According to r2SCAN+rVV10, amorphous Si46B33H21 at 2.183 g/cm³ (remark: a learned potential made the glass; this method failed its lab check; its conductivities tend to be low) has a κ_AF at 100 K of 0.350 W/(m·K), a κ_AF at 150 K of 0.458 W/(m·K), a κ_AF at 200 K of 0.522 W/(m·K), a κ_AF at 250 K of 0.562 W/(m·K), a κ_AF at 400 K of 0.618 W/(m·K) and a κ_AF at 500 K of 0.634 W/(m·K).
According to r2SCAN+rVV10, amorphous Si50N34H16 at 2.310 g/cm³ (remark: a learned potential made the glass; this method failed its lab check; its conductivities tend to be low) has a κ_AF at 600 K of 0.917 W/(m·K).
According to r2SCAN+rVV10, amorphous Ta₀.₇₈Y₀.₂₂Ox (remark: a learned potential made the glass; this method failed its lab check; its conductivities tend to be low) has a κ_AF at 100 K of 0.400 W/(m·K), a κ_AF at 150 K of 0.542 W/(m·K), a κ_AF at 200 K of 0.645 W/(m·K), a κ_AF at 250 K of 0.719 W/(m·K), a κ_AF at 400 K of 0.842 W/(m·K) and a κ_AF at 500 K of 0.881 W/(m·K).
According to r2SCAN+rVV10, amorphous Al₀.₅₂Ca₀.₃₅Si₀.₁₃O₁.₃₉ (remark: a learned potential made the glass; this method failed its lab check; its conductivities tend to be low) has a κ_AF at 600 K of 1.22 W/(m·K).
At the r2SCAN+rVV10 level, amorphous Zr₀.₆₁Nb₀.₃₉O₂.₂ (remark: a learned potential made the glass; this method failed its lab check; its conductivities tend to be low) shows a κ_AF at 100 K of 0.460 W/(m·K), a κ_AF at 150 K of 0.653 W/(m·K), a κ_AF at 200 K of 0.793 W/(m·K), a κ_AF at 250 K of 0.893 W/(m·K), a κ_AF at 400 K of 1.06 W/(m·K) and a κ_AF at 500 K of 1.11 W/(m·K).
According to r2SCAN+rVV10, amorphous La₀.₅Ta₀.₅O₂ (remark: a learned potential made the glass; this method failed its lab check; its conductivities tend to be low) has a κ_AF at 600 K of 0.794 W/(m·K).
At the r2SCAN+rVV10 level, amorphous Te₀.₈₇Ge₀.₁₃ (remark: a learned potential made the glass; this method failed its lab check; its conductivities tend to be low) shows a κ_AF at 600 K of 0.130 W/(m·K).
At the r2SCAN+rVV10 level, amorphous Te₀.₄₉As₀.₂₁Ge₀.₁₅Se₀.₁₅ (remark: a learned potential made the glass; this method failed its lab check; its conductivities tend to be low) shows a κ_AF at 100 K of 0.120 W/(m·K), a κ_AF at 150 K of 0.124 W/(m·K), a κ_AF at 200 K of 0.126 W/(m·K), a κ_AF at 250 K of 0.127 W/(m·K), a κ_AF at 400 K of 0.128 W/(m·K) and a κ_AF at 500 K of 0.128 W/(m·K).
According to r2SCAN+rVV10, amorphous S₀.₅As₀.₃₂Ge₀.₁₈ (remark: a learned potential made the glass; this method failed its lab check; its conductivities tend to be low) has a κ_AF at 100 K of 0.152 W/(m·K), a κ_AF at 150 K of 0.168 W/(m·K), a κ_AF at 200 K of 0.175 W/(m·K), a κ_AF at 250 K of 0.180 W/(m·K), a κ_AF at 400 K of 0.185 W/(m·K) and a κ_AF at 500 K of 0.187 W/(m·K).
At the r2SCAN+rVV10 level, amorphous S₀.₆₄Ge₀.₂₉Te₀.₀₇ (remark: a learned potential made the glass; this method failed its lab check; its conductivities tend to be low) shows a κ_AF at 600 K of 0.197 W/(m·K).
According to r2SCAN+rVV10, amorphous As₀.₄Te₀.₃₃Se₀.₂₇ (remark: a learned potential made the glass; this method failed its lab check; its conductivities tend to be low) has a κ_AF at 100 K of 0.125 W/(m·K), a κ_AF at 150 K of 0.130 W/(m·K), a κ_AF at 200 K of 0.133 W/(m·K), a κ_AF at 250 K of 0.134 W/(m·K), a κ_AF at 400 K of 0.135 W/(m·K) and a κ_AF at 500 K of 0.135 W/(m·K).
At the r2SCAN+rVV10 level, amorphous As₀.₃₈Se₀.₃₇Te₀.₂₅ (remark: a learned potential made the glass; this method failed its lab check; its conductivities tend to be low) shows a κ_AF at 600 K of 0.141 W/(m·K).
At the r2SCAN+rVV10 level, amorphous Ti61La39 oxide (remark: a learned potential made the glass; this method failed its lab check; its conductivities tend to be low) shows a κ_AF at 600 K of 1.01 W/(m·K).
At the r2SCAN+rVV10 level, amorphous PbO-Bi₂O₃-Al₂O₃-SiO₂ (molar ratio 54.8:18.3:9.1:17.8) (remark: a learned potential made the glass; this method failed its lab check; its conductivities tend to be low) shows a κ_AF at 100 K of 0.234 W/(m·K), a κ_AF at 150 K of 0.298 W/(m·K), a κ_AF at 200 K of 0.341 W/(m·K), a κ_AF at 250 K of 0.371 W/(m·K), a κ_AF at 400 K of 0.417 W/(m·K) and a κ_AF at 500 K of 0.430 W/(m·K).
According to r2SCAN+rVV10, amorphous In₀.₅₇Zn₀.₂₂Sn₀.₁₃Ga₀.₀₈O₁.₄₆ (remark: a learned potential made the glass; this method failed its lab check; its conductivities tend to be low) has a κ_AF at 600 K of 0.880 W/(m·K).
At the r2SCAN+rVV10 level, amorphous Ta62Hf17Ge11Si10 oxide (remark: a learned potential made the glass; this method failed its lab check; its conductivities tend to be low) shows a κ_AF at 100 K of 0.336 W/(m·K), a κ_AF at 150 K of 0.444 W/(m·K), a κ_AF at 200 K of 0.523 W/(m·K), a κ_AF at 250 K of 0.582 W/(m·K), a κ_AF at 400 K of 0.687 W/(m·K) and a κ_AF at 500 K of 0.724 W/(m·K).